Computed values

GaInO₄Zn (R3m), P dopant on an O site (next to 1 Ga and 3 In), on 1 of 16 sublattice sites | DFT-PBEsol (remark: doubtful: it includes the strain energy of another functional's geometry) | substitutional energy 6.37 eV
SrGaAl2As (P3m1), (11-20) surface, 6.4 Å film | DFT-r2SCAN | density of states within about 0.2 eV of the Fermi energy 0.303 states/eV per atom